formula	system	theory	remark	¹³⁹La isotropic hyperfine coupling constant [MHz]	lanthanum-139 axial hyperfine parameter b (with A∥ = a + 2b) [MHz]
A-type La2O3	N–vacancy complex (NO–VLa), charge -3, spin 1/2, on the O site with 6 La at a mean 2.73 Å, about C1 symmetry, nucleus: La with 6 O at 2.28 to 2.84 Å and 1 N at 2.73 Å, 2.73 Å from the atom with the most spin, mean of 2 alike	PBEsol on HSE06 geometries	the isotropic part lacks core polarization	-16.7	3.11